| crystal | symmetry | theory | average volume per atom [Å³/atom] |
|---|---|---|---|
| PbCuO₂ | No. 74 | DFT (r2SCAN) | 14 |